Calculated properties

discandium trisulfide [#70], (100) slab
functional: r²SCAN+rVV10
surface energy: 0.69 J/m2

VLi$_2$N$_2$ [#137]
functional: r2SCAN meta-GGA
atomic volume: 9.6 Å³ per atom

Sc$_3$B$_4$C [#12]
functional: a learned potential, on a structure that the potential relaxed and DFT didn't
MLIP-relaxed volume (no DFT relaxation): 10.46 Å³ per atom
MLIP formation energy (MLIP-relaxed structure, no DFT relaxation): -0.782 eV per atom
MLIP energy above competing phases (MLIP-relaxed structure, no DFT relaxation): 40 meV per atom

MnBa$_2$F$_7$ [#15]
functional: r²SCAN+U
maximum local magnetic moment: 3.22 μ_B
magnetization: 0.00 T
min(E$_{non}$-FM) − E$_{FM}$: -2 meV per magnetic atom

InTbSb$_2$ [#11]
functional: r²SCAN+rVV10
D$_{calc}$: 7.97 g/cc
ΔE vs. competing phases: 85 meV per atom
DOS(E$_F$): 0.20 per eV per atom

AgPd$_3$Ge [#57]
functional: r2SCAN meta-GGA
total magnetic moment per atom: 0.00 μB/atom

YRuB$_2$O$_6$ [#148]
functional: r2SCAN meta-GGA
theoretical bandgap: 0.74 eV

BiOsO4 [P-1]
functional: HSE06 hybrid DFT
theoretical minimum direct band gap: 1.99 eV
D$_{calc}$: 8.63 g/cc
ΔE vs. competing phases: 114 meV per atom

Mn3Si [P63/mmc]
functional: r2SCAN meta-GGA
magnetisation with non-collinear order allowed: 0.00 T
energy of the FM state above the lowest magnetic order (collinear or noncollinear): 184 meV per magnetic atom

SnZr$_6$Si$_2$ [#62]
functional: r2SCAN meta-GGA
ΔH$_f$: -0.62 eV per atom

ScSi2O6 [I4/mcm]
functional: r2SCAN meta-GGA
D$_{calc}$: 3.55 g/cc
ΔE vs. competing phases: 331 meV per atom
cohesive energy per atom: 6.16 eV per atom

Ir$_2$Si$_3$Te$_3$ [#148], light: 520, lifetime: 1, gap: HSE06, bands: semilocal
functional: HSE06, with r²SCAN's spin-orbit correction
theoretical band gap E$_g$ in the photovoltaic cell: 1.48 eV

FeMgC$_2$ [#194]
functional: r2SCAN meta-GGA
total magnetic moment per atom: 0.00 μB/atom

Fe3Rh4In [P4/mmm]
functional: r2SCAN meta-GGA
atomic volume: 14.2 Å³ per atom

cobalt monosilicide [#14], (101) slab, spin-unpolarized
functional: r2SCAN meta-GGA
surface energy: 2.18 J/m2

Mn3SiO8 [C2/m]
functional: r²SCAN+U
total magnetic moment per atom: 0.00 μB/atom

ErOHSe [#186]
functional: r²SCAN+rVV10
remark: 4f moments left out
total magnetic moment per atom: 0.00 μB/atom

MnCoGe4 [I4/m]
functional: r2SCAN meta-GGA
K$_0$: 100 GPa

ThFeN$_2$ [#123], (112) slab
functional: r2SCAN meta-GGA
surface energy: 1.59 J/m2

TiGe$_2$N$_4$ [#11], spin-unpolarized
functional: r2SCAN meta-GGA
atomic volume: 12.9 Å³ per atom

CoFe3In3SnO12 [P63mc]
functional: r²SCAN+U
D$_{calc}$: 6.17 g/cc
ΔE vs. competing phases: 27 meV per atom

CdTiRbAs$_2$ [#74]
functional: r2SCAN meta-GGA
D$_{calc}$: 4.78 g/cc
ΔE vs. competing phases: 84 meV per atom
cohesive energy per atom: 3.11 eV per atom
DOS(E$_F$): 0.22 per eV per atom

Ni$_2$Gd$_2$O$_5$ [#123]
functional: a test of r²SCAN+U's magnetic order (no splitting calculated)
remark: not an altermagnet
mean altermagnetic spin-splitting energy calculated with the HSE06 hybrid functional: 0.000 eV

Be$_3$LiBO$_5$ [#31]
functional: HSE06 hybrid DFT
theoretical minimum direct band gap: 9.58 eV

Al$_2$ScN$_3$ [#156]
functional: r2SCAN meta-GGA
D$_{calc}$: 3.61 g/cc
cohesive energy per atom: 5.99 eV per atom
DOS(E$_F$): 0.14 per eV per atom

CoKCsH$_3$ [#2]
functional: r2SCAN meta-GGA
atomic volume: 27.4 Å³ per atom

PdNiF$_4$ [#123]
functional: r²SCAN+U
total magnetic moment per atom: 0.00 μB/atom

VCrAgO$_4$ [#2]
functional: r²SCAN+U
D$_{calc}$: 4.90 g/cc
ΔE vs. competing phases: 121 meV per atom

AlB [#164]
functional: r2SCAN meta-GGA
D$_{calc}$: 2.97 g/cc
cohesive energy per atom: 4.90 eV per atom
DOS(E$_F$): 0.184 per eV per atom

TaMg$_2$O$_4$ [#44], spin-unpolarized
functional: r2SCAN meta-GGA
ΔH$_f$: -2.91 eV per atom

Bi$_8$Sm$_{13}$Na$_{19}$O$_{40}$ [#1]
functional: r²SCAN+rVV10, at 300 K with vibrations
V(300 K) from r2SCAN with phonon contributions: 14.99 Å³ per atom

KBaMnFeVO5(PO4) [C2/m]
functional: r²SCAN+U
atomic volume: 14.6 Å³ per atom